RbSnIO6 [P6322], at 600 K | r²SCAN | lattice contribution to the thermal conductivity along a within one grain of size 100 nm: 2.6 W/(m K) | phonon thermal conductivity in the b direction inside one 100 nm grain: 2.6 W/(m K) | κ_L along c in a single 100 nm grain: 0.56 W/(m K)
double perovskite Ca₂NbO₆Sc, at a temperature of 600 K | r²SCAN | lattice contribution to the thermal conductivity along a within one grain of size 100 nm: 2.6 W/(m K) | phonon thermal conductivity in the b direction inside one 100 nm grain: 2.5 W/(m K) | κ_L along c in a single 100 nm grain: 2.6 W/(m K)
MgO₆PtTe [P4₂nm, no. 102], at a temperature of 600 K | r²SCAN | lattice contribution to the thermal conductivity along a within one grain of size 100 nm: 7.2 W/(m K) | phonon thermal conductivity in the b direction inside one 100 nm grain: 7.2 W/(m K) | κ_L along c in a single 100 nm grain: 8.2 W/(m K)
S₆Sc₃Sn [R-3, no. 148], at a temperature of 300 K | r²SCAN | lattice contribution to the thermal conductivity along a within one grain of size 100 nm: 2.1 W/(m K) | phonon thermal conductivity in the b direction inside one 100 nm grain: 2.1 W/(m K) | κ_L along c in a single 100 nm grain: 2.3 W/(m K)
CuRhGeS4 [Imma], at 300 K | r²SCAN | lattice contribution to the thermal conductivity along a within one grain of size 100 nm: 5.0 W/(m K) | phonon thermal conductivity in the b direction inside one 100 nm grain: 5.5 W/(m K) | κ_L along c in a single 100 nm grain: 5.1 W/(m K)
HgLiO₄P [P-42₁m, no. 113], at a temperature of 300 K | r²SCAN+rVV10 | lattice contribution to the thermal conductivity along a within one grain of size 100 nm: 4.2 W/(m K) | phonon thermal conductivity in the b direction inside one 100 nm grain: 4.2 W/(m K) | κ_L along c in a single 100 nm grain: 1.1 W/(m K)
O₆Sb₂Sr [P6₃/mcm, no. 193], at a temperature of 300 K | r²SCAN | lattice contribution to the thermal conductivity along a within one grain of size 100 nm: 8.4 W/(m K) | phonon thermal conductivity in the b direction inside one 100 nm grain: 8.4 W/(m K) | κ_L along c in a single 100 nm grain: 3.6 W/(m K)
AgAlIn₄Te₈ [P-42m, no. 111], at a temperature of 300 K | r²SCAN+rVV10 | lattice contribution to the thermal conductivity along a within one grain of size 100 nm: 1.4 W/(m K) | phonon thermal conductivity in the b direction inside one 100 nm grain: 1.4 W/(m K) | κ_L along c in a single 100 nm grain: 0.62 W/(m K)
AlGaO₆Te [P4₂nm, no. 102], at a temperature of 600 K | r²SCAN | lattice contribution to the thermal conductivity along a within one grain of size 100 nm: 7.1 W/(m K) | phonon thermal conductivity in the b direction inside one 100 nm grain: 7.1 W/(m K) | κ_L along c in a single 100 nm grain: 6.9 W/(m K)
AsHoSe [Pnma, no. 62], at a temperature of 600 K | r²SCAN (remark: metallic, and in good metals electrons carry most of the heat; the lattice part leaves out scattering by electrons, so may be too high) | lattice contribution to the thermal conductivity along a within one grain of size 100 nm: 1.1 W/(m K) | phonon thermal conductivity in the b direction inside one 100 nm grain: 3.2 W/(m K) | κ_L along c in a single 100 nm grain: 2.8 W/(m K)
BiO₄Ru [C2/c, no. 15], at a temperature of 300 K | r²SCAN | lattice contribution to the thermal conductivity along a within one grain of size 100 nm: 4.1 W/(m K) | phonon thermal conductivity in the b direction inside one 100 nm grain: 3.1 W/(m K) | κ_L along c in a single 100 nm grain: 4.6 W/(m K)
NaRb₃S₆Th₂ [C2/m, no. 12], at a temperature of 600 K | r²SCAN+rVV10 | lattice contribution to the thermal conductivity along a within one grain of size 100 nm: 0.78 W/(m K) | phonon thermal conductivity in the b direction inside one 100 nm grain: 0.70 W/(m K) | κ_L along c in a single 100 nm grain: 0.71 W/(m K)
GaNi₂SbTi₂ [I-42d, no. 122], at a temperature of 300 K | r²SCAN | lattice contribution to the thermal conductivity along a within one grain of size 100 nm: 7.5 W/(m K) | phonon thermal conductivity in the b direction inside one 100 nm grain: 7.5 W/(m K) | κ_L along c in a single 100 nm grain: 6.6 W/(m K)
CdNaO₄V [Cmcm, no. 63], at a temperature of 300 K | r²SCAN | lattice contribution to the thermal conductivity along a within one grain of size 100 nm: 2.0 W/(m K) | phonon thermal conductivity in the b direction inside one 100 nm grain: 1.6 W/(m K) | κ_L along c in a single 100 nm grain: 2.5 W/(m K)
Al₂BaP₂ [P2₁/c, no. 14], at a temperature of 300 K | r²SCAN | lattice contribution to the thermal conductivity along a within one grain of size 100 nm: 1.5 W/(m K) | phonon thermal conductivity in the b direction inside one 100 nm grain: 2.0 W/(m K) | κ_L along c in a single 100 nm grain: 2.1 W/(m K)
EuI₃Rb [Cmcm, no. 63], at a temperature of 300 K | r²SCAN+rVV10 | lattice contribution to the thermal conductivity along a within one grain of size 100 nm: 0.49 W/(m K) | phonon thermal conductivity in the b direction inside one 100 nm grain: 0.25 W/(m K) | κ_L along c in a single 100 nm grain: 0.57 W/(m K)
F₆HfK₂ [C2/c, no. 15], at a temperature of 300 K | r²SCAN | lattice contribution to the thermal conductivity along a within one grain of size 100 nm: 1.2 W/(m K) | phonon thermal conductivity in the b direction inside one 100 nm grain: 0.76 W/(m K) | κ_L along c in a single 100 nm grain: 1.3 W/(m K)
Ca6Ni5O15 [P21], at 300 K | r²SCAN+U | lattice contribution to the thermal conductivity along a within one grain of size 100 nm: 3.0 W/(m K) | phonon thermal conductivity in the b direction inside one 100 nm grain: 2.0 W/(m K) | κ_L along c in a single 100 nm grain: 3.6 W/(m K)
TbVO4 [I41/amd], at 600 K | r²SCAN | lattice contribution to the thermal conductivity along a within one grain of size 100 nm: 3.1 W/(m K) | phonon thermal conductivity in the b direction inside one 100 nm grain: 3.1 W/(m K) | κ_L along c in a single 100 nm grain: 4.1 W/(m K)
ClLuO₃Se [Pnma, no. 62], at a temperature of 300 K | r²SCAN | lattice contribution to the thermal conductivity along a within one grain of size 100 nm: 0.98 W/(m K) | phonon thermal conductivity in the b direction inside one 100 nm grain: 3.1 W/(m K) | κ_L along c in a single 100 nm grain: 1.7 W/(m K)
L10 PtV, at a temperature of 600 K | r²SCAN (remark: metallic, and in good metals electrons carry most of the heat; by r2SCAN, their part is 56 W/(m K) at 300 K; the lattice part leaves out scattering by electrons, so may be too high) | lattice contribution to the thermal conductivity along a within one grain of size 100 nm: 9.2 W/(m K) | phonon thermal conductivity in the b direction inside one 100 nm grain: 9.2 W/(m K) | κ_L along c in a single 100 nm grain: 2.6 W/(m K)
AlCuMg₃₀O₃₂ [P4/mmm, no. 123], at a temperature of 600 K | r²SCAN | lattice contribution to the thermal conductivity along a within one grain of size 100 nm: 7.4 W/(m K) | phonon thermal conductivity in the b direction inside one 100 nm grain: 7.4 W/(m K) | κ_L along c in a single 100 nm grain: 7.0 W/(m K)
In₅P₃S₃ [Pmm2, no. 25], at a temperature of 300 K | r²SCAN+rVV10 | lattice contribution to the thermal conductivity along a within one grain of size 100 nm: 5.5 W/(m K) | phonon thermal conductivity in the b direction inside one 100 nm grain: 2.0 W/(m K) | κ_L along c in a single 100 nm grain: 2.7 W/(m K)
As₂Cd [Pna2₁, no. 33], at a temperature of 600 K | r²SCAN+rVV10 | lattice contribution to the thermal conductivity along a within one grain of size 100 nm: 1.2 W/(m K) | phonon thermal conductivity in the b direction inside one 100 nm grain: 1.1 W/(m K) | κ_L along c in a single 100 nm grain: 1.2 W/(m K)
O₂V [C2/m, no. 12], at a temperature of 600 K | r²SCAN+U | lattice contribution to the thermal conductivity along a within one grain of size 100 nm: 4.8 W/(m K) | phonon thermal conductivity in the b direction inside one 100 nm grain: 8.0 W/(m K) | κ_L along c in a single 100 nm grain: 8.6 W/(m K)
BaSr5Te6 [C2/m], at 300 K | r²SCAN+rVV10 | lattice contribution to the thermal conductivity along a within one grain of size 100 nm: 4.7 W/(m K) | phonon thermal conductivity in the b direction inside one 100 nm grain: 4.1 W/(m K) | κ_L along c in a single 100 nm grain: 4.7 W/(m K)
MnInHfS3 [Cmcm], at 300 K | r²SCAN (remark: metallic, and in good metals electrons carry most of the heat; the lattice part leaves out scattering by electrons, so may be too high) | lattice contribution to the thermal conductivity along a within one grain of size 100 nm: 1.1 W/(m K) | phonon thermal conductivity in the b direction inside one 100 nm grain: 0.23 W/(m K) | κ_L along c in a single 100 nm grain: 0.82 W/(m K)
MnSe [P63mc], at 300 K | r²SCAN | lattice contribution to the thermal conductivity along a within one grain of size 100 nm: 4.6 W/(m K) | phonon thermal conductivity in the b direction inside one 100 nm grain: 4.6 W/(m K) | κ_L along c in a single 100 nm grain: 5.0 W/(m K)
MnNd₄OSe₆ [P6₃mc, no. 186], at a temperature of 300 K | r²SCAN | lattice contribution to the thermal conductivity along a within one grain of size 100 nm: 0.45 W/(m K) | phonon thermal conductivity in the b direction inside one 100 nm grain: 0.45 W/(m K) | κ_L along c in a single 100 nm grain: 0.59 W/(m K)
CoCr₃O₁₂Y₄ [P-1, no. 2], at a temperature of 600 K | r²SCAN+U | lattice contribution to the thermal conductivity along a within one grain of size 100 nm: 3.5 W/(m K) | phonon thermal conductivity in the b direction inside one 100 nm grain: 3.6 W/(m K) | κ_L along c in a single 100 nm grain: 3.7 W/(m K)
CaTe₄Y₂ [P2/m, no. 10], at a temperature of 300 K | r²SCAN+rVV10 | lattice contribution to the thermal conductivity along a within one grain of size 100 nm: 2.7 W/(m K) | phonon thermal conductivity in the b direction inside one 100 nm grain: 3.4 W/(m K) | κ_L along c in a single 100 nm grain: 1.9 W/(m K)
SrY2Si3O10 [P-1], at 600 K | r²SCAN | lattice contribution to the thermal conductivity along a within one grain of size 100 nm: 1.8 W/(m K) | phonon thermal conductivity in the b direction inside one 100 nm grain: 1.6 W/(m K) | κ_L along c in a single 100 nm grain: 1.7 W/(m K)